Formula & Space group & Case & Functional & Remark & Result & measured \\
\hline
Ag2AsS3 & Imm2 & (010) surface, 22.8 Å film & LDA & doubtful: it includes the strain energy of another functional's geometry & surface formation energy 0.33 J m⁻² & - \\
Mo$_2$WNb$_3$(100) slab & Cmmm, orthorhombic & 4.5 Å thick & HSE06 & doubtful: it includes the strain energy of another functional's geometry & surface formation energy 2.88 J m⁻² & - \\
Sn$_2$Au$_2$Sr$_3$ & C2/m, monoclinic & - & PET-OMat-S (machine-learned potential) & - & lowest optical phonon frequency at Γ (imaginary shown as negative) 52.76 1/cm & - \\
Sc$_2$GeSe & R-3m, rhombohedral & neutral B interstitial defect, relative to the pure elements, supercell of 28 atoms & HSE06 & doubtful: it includes the strain energy of another functional's geometry & E$_f$ 1.07 eV & - \\
L12 TiCo3 & Pm-3m & - & OFR2 & - & density of states N(E) averaged over approximately E$_F$ ± 0.4 eV 1.009 states/eV per atom; spin polarization P close to the Fermi level -67.22 %; highest spin moment of any atom 1.130 μ_B & - \\
FeSbSe(100) slab & P2$_1$/c, monoclinic & 11.3 Å thick & HSE06 & - & calculated band gap 0.94 eV & - \\
KTaO3 & R-3 & (11-20) surface, 5.4 Å film & PBEsol & - & IP 6.02 eV & - \\
Mg2Sc2Co & I4/mmm & (110) surface, 8.8 Å film & PBEsol+DMFT & - & long-time d-shell moment in the paramagnet (maximum over sites) 0.228 μ_B; maximum instantaneous local moment of a d shell 1.457 μ_B; quasiparticle mass enhancement 1.130 & - \\
LiO$_2$Cl & - & S substituting for Cl in a sheet, on 1 of 8 sublattice sites & PET-OMat-S (machine-learned potential) & - & substitution energy E$_{sub}$ -2.30 eV & - \\
Sc$_5$SeS$_5$(100) slab & C2/m, monoclinic & 16.4 Å thick & r2SCAN & - & work function 3.40 eV & - \\
PdNb$_3$S$_6$(11-20) slab & R-3, rhombohedral & 8.7 Å thick & PET-OMAD-S (machine-learned potential) & - & surface formation energy 0.49 J m⁻² & - \\
Ni$_2$Pd$_4$Ge$_2$Si(010) slab & Amm2, orthorhombic & 16.3 Å thick & N12 & doubtful: it includes the strain energy of another functional's geometry & surface formation energy 1.76 J m⁻² & - \\
SrRh2 & P63/mmc & (10-10) surface, 4.7 Å film & r2SCAN & - & density of states N(E) averaged over approximately E$_F$ ± 0.2 eV 1.080 states/eV per atom & - \\
Sn$_3$Y$_4$La$_2$O$_2$ & I4/mmm, tetragonal & - & PBEsol & - & volume per atom 24.9 A^3/atom & - \\
Rb2Na3Br5 & C2/m & (010) surface, 4.5 Å film & HSE12s & - & calculated minimum direct energy gap 5.267 eV & - \\
magnesium orthogermanate(010) slab & Pbam, orthorhombic & 18.0 Å thick & HSE06 & - & calculated band gap 5.16 eV & Mg2GeO4 (spinel, Fd-3m): optical gap = 5.1 eV (film, spectroscopic ellipsometry) \\
MgHgCd2S4 & Cm & - & PBE0 & - & calculated band gap 2.45 eV & - \\
GaCrSe$_3$ & P2$_1$/m, monoclinic & sheet, 1-layer & HSE06 & - & IP 5.96 eV & - \\
NbW3Se6Te2 & P3m1 & - & r2SCAN+rVV10 & - & density of states N(E) averaged over approximately E$_F$ ± 0.4 eV 0.241 states/eV per atom & - \\
WCuBa$_2$O$_6$ & I4/mmm, tetragonal & neutral vacancy on the O sublattice (5-fold site), 30 atoms/cell & r2SCAN & - & average outward displacement of the defect's nearest neighbors 0.170 Å; greatest distance moved by any host atom 0.291 Å & - \\
ScSeCl & Pmmn & sheet, 2 layers & r2SCAN+D3(BJ) & - & effective mass of electrons 3.42 mₑ & - \\
GaAgMg$_2$Se$_4$ & I-42m, tetragonal & - & r2SCAN+rVV10 & doubtful & directionally averaged hole effective mass (harmonic mean) 0.569 mₑ & - \\
ScSb$_5$Se$_6$Te$_3$ & - & As substituting for Te (site 3 of 3) in a sheet, on 1 of 9 sublattice sites & SCAN+rVV10 & doubtful & work function 5.06 eV & - \\
HgCdTe$_2$ & P2$_1$/c, monoclinic & - & LDA & - & directionally averaged hole effective mass (harmonic mean) 0.249 mₑ & - \\
PdAg3 & Pmmn & neutral Ag vacancy (site 1 of 2), 32-atom cell, Pd-rich & HSE06 & doubtful: it includes the strain energy of another functional's geometry & E$_f$ 0.89 eV & - \\
LaNa$_2$SbTe$_2$S$_2$ & P2/m, monoclinic & - & HSE06 & - & formation energy per atom -1.18 eV atom⁻¹ & - \\
AlTiSr$_2$O$_6$ & Fm-3m, cubic & La substituting for Sr, on 1 of 8 sublattice sites & v2-sregTM & - & density of states N(E) averaged over approximately E$_F$ ± 0.4 eV 0.397 states/eV per atom & - \\
Zn$_3$SrHg$_4$O$_8$ & R-3m, rhombohedral & - & LDA & doubtful: it includes the strain energy of another functional's geometry & ΔE$_{mix}$ vs. R-3m HgZnO$_2$ and R-3m HgSrO$_2$ 54.11 meV/atom & - \\
SbS$_2$ & C2/m, monoclinic & sheet, 1-layer & rVV10 & - & formation energy per atom -0.16 eV atom⁻¹ & - \\
3R-tungsten disulfide & R3m, rhombohedral & - & HSEsol & - & calculated minimum direct energy gap 2.310 eV & smallest direct gap = 2.06 eV (3R, 77 K, A exciton transition energy, exciton binding not added) \\
SnFe$_5$(110) slab & C2/m, monoclinic & 14.2 Å thick & HSE06 & doubtful: it includes the strain energy of another functional's geometry & surface formation energy 1.84 J m⁻² & - \\
ReW$_2$S$_3$Se$_3$ & Cm, monoclinic & sheet, 1-layer & rVV10 & - & cleavage energy E$_{cl}$ 0.51 J m⁻² & - \\